Task: estimate the LDA result for At2I (space group No. 5).
Answer: arithmetic mean of the Voigt and Reuss shear moduli 5.97 GPa, polycrystalline Young's modulus (Hill) 15.77 GPa and ν (Hill average) 0.321

Q: What does MACE-MPA-0 (machine-learned potential) give for Si4GeSn3 (space group No. 25)?
A: The arithmetic mean of the Voigt and Reuss shear moduli is 22.94 GPa, the polycrystalline Young's modulus (Hill) is 61.25 GPa, the ν (Hill average) is 0.335, the empirically estimated Vickers hardness is 3.464 GPa, the polycrystalline longitudinal elastic wave velocity vl is 4.616 km s⁻¹ and the shear sound speed (polycrystalline) is 2.298 km s⁻¹.

Task: estimate the PET-OMAD-S (machine-learned potential) result for BaAgZn2Ga (space group No. 44).
Answer: arithmetic mean of the Voigt and Reuss shear moduli 16.72 GPa, polycrystalline Young's modulus (Hill) 45.31 GPa, ν (Hill average) 0.355, polycrystalline longitudinal elastic wave velocity vl 3.318 km s⁻¹, shear sound speed (polycrystalline) 1.573 km s⁻¹ and ΘD (elastic) 188.3 K

Task: estimate the PET-OMat-S (machine-learned potential) result for TaNb3As4 (space group No. 5).
Answer: arithmetic mean of the Voigt and Reuss shear moduli 88.10 GPa, polycrystalline Young's modulus (Hill) 224.3 GPa, maximum zone-centre vibrational frequency of the computational cell 280.4 1/cm, alloy formation enthalpy from the I41md parent compounds TaAs and NbAs 1.258 meV atom⁻¹, ν (Hill average) 0.273 and polycrystalline longitudinal elastic wave velocity vl 5.649 km s⁻¹

Q: What does Stillinger-Weber (force field) give for Cd2Hg2SSe3 (space group P3m1)?
A: The arithmetic mean of the Voigt and Reuss shear moduli is 26.17 GPa, the polycrystalline Young's modulus (Hill) is 67.90 GPa, the C11 is 93.45 GPa, the C12 is 39.80 GPa, the C13 is 35.12 GPa and the C33 is 95.93 GPa.

Task: estimate the PET-MAD-S 1.6 (machine-learned potential) result for SrCaPtCu (space group No. 216).
Answer: arithmetic mean of the Voigt and Reuss shear moduli 21.21 GPa, polycrystalline Young's modulus (Hill) 55.44 GPa, C11 77.32 GPa, C12 33.09 GPa, C44 20.63 GPa and ν (Hill average) 0.307

Q: What does MACE-MPA-0 (machine-learned potential) give for Ba2ScAgO4 (space group P4/mmm)?
A: The arithmetic mean of the Voigt and Reuss shear moduli is 28.66 GPa, the polycrystalline Young's modulus (Hill) is 76.88 GPa, the C11 is 152.6 GPa, the C12 is 45.48 GPa, the C13 is 40.52 GPa and the C33 is 168.9 GPa.

Task: estimate the MACE-MPA-0 (machine-learned potential) result for MgAgZn2 (space group Cmmm).
Answer: arithmetic mean of the Voigt and Reuss shear moduli 20.37 GPa, polycrystalline Young's modulus (Hill) 54.50 GPa, ν (Hill average) 0.338, polycrystalline longitudinal elastic wave velocity vl 3.593 km s⁻¹, shear sound speed (polycrystalline) 1.779 km s⁻¹ and ΘD (elastic) 231.4 K

Q: What does PET-OMat-S (machine-learned potential) give for Ta8Co2SiGe (space group No. 89)?
A: The arithmetic mean of the Voigt and Reuss shear moduli is 84.75 GPa, the polycrystalline Young's modulus (Hill) is 223.2 GPa, the maximum zone-centre vibrational frequency of the computational cell is 413.4 1/cm, the alloy formation enthalpy from the I422 parent compounds Ta4CoSi and Ta4CoGe is -1.877 meV atom⁻¹, the ν (Hill average) is 0.317 and the polycrystalline longitudinal elastic wave velocity vl is 4.698 km s⁻¹.

Task: estimate the PBEsol result for GaAlAsSb (space group No. 156).
Answer: arithmetic mean of the Voigt and Reuss shear moduli 33.73 GPa, polycrystalline Young's modulus (Hill) 85.23 GPa, C11 109.6 GPa, C12 38.39 GPa, C13 30.94 GPa and C33 120.9 GPa

Task: estimate the SevenNet-0 (machine-learned potential) result for CdB2TiO6 (space group No. 148).
Answer: arithmetic mean of the Voigt and Reuss shear moduli 52.97 GPa, polycrystalline Young's modulus (Hill) 139.7 GPa, C11 273.6 GPa, C12 105.7 GPa, C13 82.26 GPa and C33 140.1 GPa

Q: What does GFN1-xTB (tight binding) give for Al5P4As (space group No. 82)?
A: The arithmetic mean of the Voigt and Reuss shear moduli is 36.59 GPa, the polycrystalline Young's modulus (Hill) is 93.39 GPa, the C11 is 110.0 GPa, the C12 is 45.07 GPa, the C13 is 53.58 GPa and the C33 is 101.8 GPa.